Task: estimate the r²SCAN result for Ba2PtAu [Amm2] (on the lattice of Ca2PtAu).
Answer: electronic density of states near the Fermi level (within about 0.2 eV) 0.484 states/eV per atom and average Fermi velocity 6.011 10⁵ m/s

Q: What does mBEEF give for BaSrCaFeO6 [F-43m]?
A: The volume per atom is 13.8 Å³/atom.

Q: What does LDA give for In1 Ti3 [I4/mmm]?
A: The electronic density of states near the Fermi level (within about 0.2 eV) is 0.955 states/eV per atom and the average Fermi velocity is 2.476 10⁵ m/s.

Q: What does MS0 give for Cd3 Mg3 S4 Te2 [P3m1]?
A: The volume per atom is 27.6 Å³/atom.

Task: estimate the r2SCAN+rVV10 result for CaInLiS3 [C2/m].
Answer: effective mass of electrons 0.92 mₑ

Task: estimate the r²SCAN result for BaRhAu2 [R-3m].
Answer: E_f -0.40 eV atom⁻¹

Q: What does MACE-MPA-0 (machine-learned potential) give for Ca6 Hf1 S3 Se5 [Fmm2]?
A: The polycrystalline shear wave velocity is 2.817 km/s and the θ_D^el is 311.1 K.

Q: What does GGA-PBEsol give for C6 Hf1 Nb3 Ta2 [P4mm]?
A: The volume per atom is 11.2 Å³/atom.

Task: estimate the PET-OMAD-S (machine-learned potential) result for Al5 Ga1 P6 [Pmm2].
Answer: volume per atom 20.4 Å³/atom

Task: estimate the LDA result for Ni1 Pt2 Sc1 [P4/mmm].
Answer: volume per atom 14.1 Å³/atom

Q: What does GGA-PBEsol give for Sc1 Si2 Y1 [Amm2]?
A: The volume per atom is 19.4 Å³/atom.

Task: estimate the r²SCAN result for Cl4 Cs2 Rb1 Tl1 [I4/mmm] (-2% strain applied along the [001] axis).
Answer: energy difference ΔE with respect to the unstrained lattice 1.969 meV/atom and uniaxial normal stress (compression negative) -0.845 GPa

Task: estimate the PET-OMat-S (machine-learned potential) result for B4 Hf1 V1 [Pmmm] (1/1 superlattice).
Answer: bulk modulus K 258 GPa

Q: What does GGA-PBEsol give for As6 B7 N1 [I-4m2]?
A: The volume per atom is 12.4 Å³/atom.

Q: What does BEEF-vdW give for Ca1 Ge1 Se4 Tl2 [I-42m]?
A: The effective mass of electrons is 0.59 mₑ.

Q: What does GGA-PBEsol give for B2 Ba1 O6 Pb1 [R-3] (remark: without LO-TO splitting)?
A: The top zone-centre optical mode is 1199 1/cm.

Q: What does vdW-DF-cx give for Mg2 Se1 Te1 [I-42d] ((001) in-plane biaxial strain of -2.4%)?
A: The volume per atom is 29.8 Å³/atom.

Task: estimate the SCAN result for C1 Mo2 Zn1 [P-6m2].
Answer: electronic density of states near the Fermi level (within about 0.2 eV) 0.357 states/eV per atom and average Fermi velocity 3.337 10⁵ m/s

Q: What does BEEF-vdW give for As4 Be1 Pb1 Sn1 Zn1 [I-4]?
A: The E_f is -0.09 eV atom⁻¹.

Q: What does r2SCAN+rVV10+SOC give for As1 P1 Rh3 [I2_12_12_1] ((100) in-plane biaxial strain of +2.4%)?
A: The electronic density of states near the Fermi level (within about 0.2 eV) is 0.473 states/eV per atom, the energy difference ΔE with respect to the unstrained lattice is 16.39 meV/atom and the half-trace of the in-plane stress tensor (compression negative) is 7.283 GPa.

Task: estimate the LDA result for Cd3 In2 Zn1 [P4/mmm].
Answer: volume per atom 20.8 Å³/atom

Q: What does LAK give for Al1 Ga1 In3 P5 [Imm2]?
A: The calculated VBM–CBM gap is 2.05 eV.

Task: estimate the HISS result for Hg6 Mg1 Te7 [R3m] (+1.6% strain applied along the [0001] axis).
Answer: calculated direct band gap 0.454 eV, energy difference ΔE with respect to the unstrained lattice 1.637 meV/atom and uniaxial normal stress (compression negative) 0.960 GPa

Task: estimate the GGA-PBEsol result for Al1 Hf1 In1 Nb1 [P4mm] (remark: without LO-TO splitting).
Answer: top zone-centre optical mode 328 1/cm

Q: What does rMGGAC give for Co1 Ga2 [P4/mmm] ((110) biaxial strain, ε_∥ = +2%, ε_⊥ = 0)?
A: The calculated VBM–CBM gap is 0.00 eV.

Q: What does HSE give for Ba2 O6 Sn1 Ta1 [P4/mmm]?
A: The volume per atom is 14.5 Å³/atom.

Task: estimate the LDA result for half-Heusler ZrIrSb (remark: without LO-TO splitting).
Answer: top zone-centre optical mode 207 1/cm

Task: estimate the HSE result for Ag1 Cu4 Nb1 [F-43m].
Answer: volume per atom 13.6 Å³/atom

Task: estimate the r2SCAN+rVV10 result for Ta4Pt [Fmmm].
Answer: electronic density of states near the Fermi level (within about 0.2 eV) 1.005 states/eV per atom

Task: estimate the PBEsol+SOC result for Ag2 Cu3 Ir1 [P2/m].
Answer: electronic density of states near the Fermi level (within about 0.2 eV) 0.535 states/eV per atom

Task: estimate the HSE06+BSE result for As2 F2 O6 Sn1 [P-3m1].
Answer: binding energy of the lowest Q = 0 exciton 1.078 eV and n_BSE(589 nm) 1.711

Task: estimate the r²SCAN result for Cd3 Te4 Zn1 [Amm2] (+1.5% strain applied along the [100] axis).
Answer: volume per atom 33.7 Å³/atom